Computed values

According to r2SCAN, the (10-11) surface plane of trigonal DyFe2Al in P-3m1 has a surface energy of 1.62 J/m2.

According to r2SCAN+rVV10, the (0001) surface of Bi4Te3S3 in R-3m has a surface energy of 0.15 J/m2.

At the r2SCAN level, the (102) surface plane of tetragonal CdZnGe2As4 in I-4 shows a surface energy of 0.65 J/m2.

At the r2SCAN level, the (101) surface of Ba2AgScO4 in P4/mmm shows a surface energy of 0.85 J/m2.

According to r2SCAN, the (001) surface of SrCa3Cu in P21/m has a surface energy of 0.38 J/m2.

At the r2SCAN+U+rVV10 level, the (310) surface of CoGa2O4 in Fd-3m (remark: may be polar) shows a surface energy of 1.84 J/m2.

According to r2SCAN, the (001) surface plane of high-temperature BaGeO3 has a surface energy of 0.42 J/m2.

At the r2SCAN level, the (120) surface plane of orthorhombic Sc5Rh2Ga4 in Pbam shows a surface energy of 1.52 J/m2.

According to r2SCAN, the (100) surface plane of orthorhombic Zr6O in P222_1 has a surface energy of 1.88 J/m2.

According to r2SCAN, the (001) surface plane of orthorhombic HfMoGe in Pnma has a surface energy of 2.30 J/m2.

At the r2SCAN level, the (10-10) surface plane of trigonal CdZn4Te5 in P3m1 shows a surface energy of 0.25 J/m2.

According to r2SCAN+rVV10, the (110) surface of NaPH2 in C2/c has a surface energy of 0.22 J/m2.

At the r2SCAN level, the (010) surface plane of wurtzite-stannite Ag2HgGeS4 shows a surface energy of 0.20 J/m2.

According to r2SCAN, the (111) surface plane of cubic UB12 in Fm-3m has a surface energy of 3.18 J/m2.

At the r2SCAN level, the (010) surface of wolframite-type MnMoO4 in P2/c shows a surface energy of 0.51 J/m2.

At the r2SCAN level, the (110) surface plane of cubic Ir7In in Fm-3m shows a surface energy of 2.31 J/m2.

At the r2SCAN level, the (11-20) surface plane of rhombohedral AgMo6S8 in R-3 shows a surface energy of 0.57 J/m2.

At the r2SCAN level, the (001) surface of Zr2CuSi2 in C2/m shows a surface energy of 1.91 J/m2.

According to r2SCAN, the (110) surface plane of orthorhombic WMoB in Fmmm has a surface energy of 3.42 J/m2.

At the r2SCAN+rVV10 level, the (10-12) surface plane of trigonal BiAlTeO6 in P-31c shows a surface energy of 1.11 J/m2.

At the r2SCAN level, the (012) surface plane of orthorhombic Ti2BeB3 in Pmm2 shows a surface energy of 3.11 J/m2.

According to r2SCAN+rVV10, the (101) surface plane of tetragonal ZnMo8O10 in I4_1md has a surface energy of 2.29 J/m2.

According to r2SCAN, the (100) surface plane of monoclinic Ga2Sn2O7 in C2/c has a surface energy of 1.06 J/m2.

At the r2SCAN+rVV10 level, the (010) surface of ScGa in Cmcm shows a surface energy of 1.15 J/m2.

According to r2SCAN, the (100) surface plane of C15 CaPt2 has a surface energy of 1.38 J/m2.

According to r2SCAN+rVV10, the (10-12) surface plane of hexagonal InGaO3 has a surface energy of 1.65 J/m2.

According to r2SCAN, the (100) surface plane of monoclinic Mg2CdZn2S5 in Cm has a surface energy of 0.47 J/m2.

According to r2SCAN, the (031) surface plane of orthorhombic Ta3Nb13 in Amm2 has a surface energy of 2.44 J/m2.

According to r2SCAN, the (101) surface plane of monoclinic Ba3Ga3N5 in C2/c has a surface energy of 0.81 J/m2.

At the r2SCAN level, the (001) surface plane of orthorhombic Ti3IrO in Cmcm shows a surface energy of 2.08 J/m2.

According to r2SCAN, the (001) surface plane of tetragonal Cr2B in I4/mcm (no spin) has a surface energy of 3.85 J/m2.

According to r2SCAN, the (21-31) surface of NbAs in P-6m2 has a surface energy of 1.80 J/m2.